First-principles data

## (110)-oriented body-centered tetragonal indium surface, 4.9 Å film
PBE results
average nearest-neighbour interatomic distance: 3.360 Å
z_max − z_min of the slab's atomic positions: 2.484 Å

## CeNi2As2 [I4/mmm], (100) surface, 4.0 Å film
PBEsol results
average nearest-neighbour interatomic distance: 2.394 Å
z_max − z_min of the slab's atomic positions: 3.157 Å
closest atom–atom distance: 2.292 Å

## β-TaNO [P21/c], (001) surface, 7.7 Å film
PBEsol results
average nearest-neighbour interatomic distance: 1.954 Å
z_max − z_min of the slab's atomic positions: 7.283 Å
closest atom–atom distance: 1.910 Å

## (110)-oriented half-Heusler PdSbSc surface, 6.7 Å film
PBEsol results
average nearest-neighbour interatomic distance: 2.661 Å
z_max − z_min of the slab's atomic positions: 4.755 Å
closest atom–atom distance: 2.582 Å

## NiPtSi2, (010)-oriented film, about 12 Å thick (on the ordered crystal's own axes), with Ir for the outermost Pt
PBE results
average nearest-neighbour interatomic distance: 2.319 Å
geometric thickness (center to center of the outermost atoms): 10.44 Å
nearest-neighbor distance between a substituted site and the rest of the film: 2.320 Å

## (100)-oriented rutile-type tungsten dioxide surface, 5.0 Å film
PBEsol results
average nearest-neighbour interatomic distance: 1.941 Å
z_max − z_min of the slab's atomic positions: 5.122 Å
closest atom–atom distance: 1.941 Å

## (10-10)-oriented GeMnPd surface [P-62m, No. 189], 16.0 Å film
LDA results
average nearest-neighbour interatomic distance: 2.501 Å
z_max − z_min of the slab's atomic positions: 14.27 Å
closest atom–atom distance: 2.395 Å

## (100)-oriented TaW surface [Cmmm, No. 65], 9.7 Å film
PBE results
average nearest-neighbour interatomic distance: 2.720 Å
z_max − z_min of the slab's atomic positions: 7.977 Å
closest atom–atom distance: 2.658 Å

## Ti2IrNiGe2 [Pmn21], (100) surface, 5.8 Å film
PBE results
average nearest-neighbour interatomic distance: 2.472 Å
z_max − z_min of the slab's atomic positions: 5.025 Å
closest atom–atom distance: 2.408 Å

## (11-20)-oriented Al4CuRu surface [R-3m, No. 166], 6.1 Å film
PBEsol results
average nearest-neighbour interatomic distance: 2.463 Å
z_max − z_min of the slab's atomic positions: 4.256 Å
closest atom–atom distance: 2.437 Å

## Hf3TiC2N2 [P4mm], (110) surface, 4.5 Å film
PBE results
average nearest-neighbour interatomic distance: 2.154 Å
z_max − z_min of the slab's atomic positions: 2.411 Å
closest atom–atom distance: 2.062 Å

## (0001)-oriented beta-silicon nitride surface, 7.3 Å film
PBEsol results
average nearest-neighbour interatomic distance: 1.687 Å
z_max − z_min of the slab's atomic positions: 6.421 Å
closest atom–atom distance: 1.614 Å

## (100)-oriented MnRbSb surface [P4/nmm, No. 129], 4.6 Å film
PBEsol results
remark: not the ground state
average nearest-neighbour interatomic distance: 2.921 Å
z_max − z_min of the slab's atomic positions: 3.394 Å
closest atom–atom distance: 2.610 Å

## (11-20)-oriented wurtzite indium(III) nitride surface, 7.1 Å film
PBEsol results
average nearest-neighbour interatomic distance: 2.099 Å
z_max − z_min of the slab's atomic positions: 5.406 Å
closest atom–atom distance: 2.064 Å

## Al3BN4, 2D slab
PBEsol results
average nearest-neighbour interatomic distance: 1.619 Å
geometric thickness (center to center of the outermost atoms): 0.000 Å
a-axis lattice constant: 5.935 Å
mean nearest-neighbour (NN) distance of boron for a coordination number of 3: 1.515 Å
mean nearest-neighbour (NN) distance of aluminum for a coordination number of 3: 1.785 Å

## (0001)-oriented Fe3Ni2 surface [R-3m, No. 166], 8.1 Å film
PBEsol results
average nearest-neighbour interatomic distance: 2.320 Å
z_max − z_min of the slab's atomic positions: 7.028 Å
closest atom–atom distance: 2.294 Å

## (10-10)-oriented hexagonal GaInO3 surface [P63/mmc, No. 194], 5.8 Å film
PBEsol results
average nearest-neighbour interatomic distance: 1.956 Å
z_max − z_min of the slab's atomic positions: 4.779 Å
closest atom–atom distance: 1.819 Å

## (010)-oriented ordered Sn0.2Ge0.8Se0.4Te0.6 surface [Cm, No. 8], 4.1 Å film
PBEsol results
average nearest-neighbour interatomic distance: 2.680 Å
z_max − z_min of the slab's atomic positions: 2.404 Å
closest atom–atom distance: 2.543 Å

## stishovite (silicon dioxide) [P42/mnm, No. 136], (110)-oriented surface, 6.0 Å film
PBE results
average nearest-neighbour interatomic distance: 1.708 Å
z_max − z_min of the slab's atomic positions: 5.535 Å
closest atom–atom distance: 1.668 Å

## (11-20)-oriented ordered CdSe0.5Te0.5 surface [R3m, No. 160], 4.5 Å film
PBEsol results
average nearest-neighbour interatomic distance: 2.618 Å
z_max − z_min of the slab's atomic positions: 2.978 Å
closest atom–atom distance: 2.567 Å

## (11-20)-oriented WC-type molybdenum phosphide surface, 8.1 Å film
PBE results
average nearest-neighbour interatomic distance: 2.422 Å
z_max − z_min of the slab's atomic positions: 6.752 Å
closest atom–atom distance: 2.390 Å

## (10-10)-oriented N2VW surface [P-3m1, No. 164], 4.9 Å film
PBE results
average nearest-neighbour interatomic distance: 2.038 Å
z_max − z_min of the slab's atomic positions: 3.707 Å
closest atom–atom distance: 2.014 Å

## CdPtSb3 [I4mm, No. 107], 2D slab, 1 layer
PBE+D3(BJ) results
average nearest-neighbour interatomic distance: 2.784 Å
geometric thickness (center to center of the outermost atoms): 5.544 Å
a-axis lattice constant: 3.797 Å

## galena (PbS) [Fm-3m], (110) surface, 12.5 Å film
PBEsol results
average nearest-neighbour interatomic distance: 2.758 Å
z_max − z_min of the slab's atomic positions: 10.44 Å
closest atom–atom distance: 2.740 Å

## CoSi (cobalt monosilicide), (001)-oriented film, about 9 Å thick, with Ru for the outermost Co
PBE results
average nearest-neighbour interatomic distance: 2.322 Å
geometric thickness (center to center of the outermost atoms): 7.719 Å
nearest-neighbor distance between a substituted site and the rest of the film: 2.374 Å

## FeB (iron monoboride), (001)-oriented film, about 7 Å thick, with Ga for the outermost B
PBE results
average nearest-neighbour interatomic distance: 2.051 Å
geometric thickness (center to center of the outermost atoms): 7.598 Å
nearest-neighbor distance between a substituted site and the rest of the film: 2.350 Å

## Sr2NF [R-3m], (11-20) surface, 5.7 Å film
PBE results
average nearest-neighbour interatomic distance: 2.477 Å
z_max − z_min of the slab's atomic positions: 3.653 Å
closest atom–atom distance: 2.396 Å

## (11-20)-oriented CMgSnTe surface [R3m, No. 160], 3.9 Å film
PBE results
average nearest-neighbour interatomic distance: 2.249 Å
z_max − z_min of the slab's atomic positions: 3.036 Å
closest atom–atom distance: 2.043 Å

## (001)-oriented CdMg2 surface [Cmcm, No. 63], 10.1 Å film
PBE results
average nearest-neighbour interatomic distance: 3.082 Å
z_max − z_min of the slab's atomic positions: 8.003 Å
closest atom–atom distance: 3.045 Å

## (010)-oriented ordered Cd0.5Zn0.5O surface [Cm, No. 8], 3.4 Å film
PBE results
average nearest-neighbour interatomic distance: 1.926 Å
z_max − z_min of the slab's atomic positions: 3.176 Å
closest atom–atom distance: 1.849 Å

## Y2C (diyttrium carbide), (11-20)-oriented film, about 7 Å thick, with Ti for the outermost Y
PBEsol results
average nearest-neighbour interatomic distance: 2.124 Å
geometric thickness (center to center of the outermost atoms): 4.597 Å
nearest-neighbor distance between a substituted site and the rest of the film: 2.010 Å

## Mg2Si, (111) film, about 15 Å thick, with Pb for the outermost Mg
PBEsol results
average nearest-neighbour interatomic distance: 2.758 Å
geometric thickness (center to center of the outermost atoms): 13.63 Å
nearest-neighbor distance between a substituted site and the rest of the film: 2.922 Å